{"compound": "hydroxylated α-Al2O3(0001) surface (15.3 bridging OH nm⁻²)", "system": "reaction O-H* + Al(OiPr)3 → O-Al(OiPr)2* + iPrOH (first ligand exchange), 1.37 nm² supercell", "method": "rev-vdW-DF2//r2SCAN+rVV10", "remark": "r2SCAN+rVV10 missed its lab check on barriers", "energy barrier measured from the adsorbed state [eV]": 0.29, "energy of the transition state above the separated reactants [eV]": -2.47}